Simulation summary

Calculations on In4GaAs5 (I4/m) with GGA-PBEsol yield a density of states N(E) averaged over approximately EF ± 0.4 eV of 0.505 states/eV per atom.
With HSE, we obtain for a (10-10)-oriented surface of Cr2Al (P-3m1) (14.1 Å thin film) a density of states N(E) averaged over approximately EF ± 0.2 eV of 0.509 states/eV per atom.